M-phase (P21/c) HfO₂ (010) film with 6 layers of metal ions and vacuum on both sides, equilibrium in-plane lattice, per-area values based on the as-cut area, adsorbate-free | r2SCAN+rVV10 (remark: not checked against measurements) | lower principal in-plane strain from the bulk's lattice (positive if tensile) -2.09 % | higher principal in-plane strain from the bulk's lattice (positive if tensile) 0.21 % | energy gained by relaxing the in-plane lattice 14.5 meV per cation